Calculated properties

formula & symmetry & system & experiment & method & energy of formation [eV/atom] \\
\hline
Cs$_{2}$K$_{2}$Ni$_{3}$F$_{10}$ & I4/mmm & - & - & r2SCAN+U & -2.7 \\
marcasite-type cobalt ditelluride & - & - & formation enthalpy = -19.5 kcal/mol, or -0.282 eV/atom (measured at 603-723 K, corrected to 298 K with estimated heat capacity change, emf cell) & r2SCAN+rVV10 & -0.2 \\
Eu$_{2}$Ga$_{3}$Si & P6/mmm & - & - & r²SCAN & -0.7 \\
FeO (iron(II) oxide) & Cmcm & - & FeO (wüstite, Fm-3m): formation enthalpy = -272 kJ/mol (298.15 K, actual composition about Fe0.95O) & r2SCAN+U & -1.3 \\
ordered Ti$_{3}$In$_{0.5}$Ga$_{0.5}$N & Fm$\bar{3}$m & - & - & r²SCAN & -1.0 \\
Pb2ZnF6 & Cmce & - & - & r2SCAN+rVV10 & -2.6 \\
NaMgMn2Se4 & I-4 & - & - & r²SCAN & -1.0 \\
CsTiBO$_{4}$ & F$\bar{4}$3m & - & - & HSE & -2.7 \\
Ag4O3 & I41/amd & no spin & - & r²SCAN & -0.1 \\
Ba$_{2}$Hf$_{3}$O$_{8}$ & Cmmm & - & - & GGA-PBE & -3.3 \\
Nb$_{2}$V$_{2}$O$_{7}$F$_{5}$ & P1 & - & - & r2SCAN+rVV10 & -2.9 \\
Cs$_{2}$OsBrClF$_{4}$ & Fmm2 & - & - & r2SCAN+rVV10 & -2.1 \\
CsBi(SO$_{4}$)$_{2}$ & P321 & - & - & r2SCAN+rVV10 & -1.7 \\
Co$_{2}$O(PO$_{4}$) & C2/c & - & - & r2SCAN+U & -1.8 \\
Chevrel-phase LiMo$_{6}$Se$_{8}$ & R$\bar{3}$ & - & - & GGA-PBEsol & -0.6 \\
Ta2NiCSe & R-3m & - & - & r2SCAN+rVV10 & -0.5 \\
ε-iron monosilicide & - & - & formation enthalpy = -19.2 kcal/mol, or -0.416 eV/atom (FeSi type) & r2SCAN+rVV10 & -0.3 \\
ZrAl4C4 & P-3m1 & - & - & r²SCAN & -0.4 \\
V$_{5}$F$_{12}$ & P2 & - & - & r2SCAN+U & -3.1 \\
β-magnesium pyrophosphate & - & - & - & r²SCAN & -2.8 \\
ZrIrB & Pnma & - & - & GGA-PBE & -0.8 \\
inverse spinel lithium tetrafluoronickelate(II) & P4$_{1}$22 & - & - & r²SCAN & -2.8 \\
LiLuW2O8 & P2/c & - & - & r²SCAN & -2.7 \\
full-Heusler Rh$_{2}$MnGe & - & - & - & r2SCAN+rVV10 & -0.6 \\
RaMgAcTaO6 & R-3m & - & - & r²SCAN & -3.3 \\
Ni$_{3}$HgGeS$_{2}$ & R$\bar{3}$m & - & - & r²SCAN & -0.2 \\
GeI$_{2}$ (germanium diiodide) & R$\bar{3}$m & - & GeI2 (P-3m1): formation enthalpy = -92 kJ/mol (298 K) & r2SCAN+D4 & -0.3 \\
Li$_{14}$In$_{5}$ & R$\bar{3}$m & - & - & GGA-PBE & -0.3 \\
MnSn & P4/mmm & - & - & r²SCAN & 0.1 \\
Zr$_{5}$RuSb$_{3}$ & P6$_{3}$/mcm & - & - & GGA-PBE & -0.6 \\
GeF$_{2}$ (germanium difluoride) & P2$_{1}$/c & - & GeF2 (P212121): formation enthalpy = -157.35 kcal/mol (298 K) & r2SCAN+rVV10 & -2.1 \\
Gd2BeB7 & Pmc21 & - & - & GGA-PBE & -0.5 \\